Simulation summary

(1 0 0)-oriented Zn2MgSe3 surface [No. 119], 10.1 Å film / r2SCAN+D3(BJ) / calculated lowest direct bandgap: 2.590 eV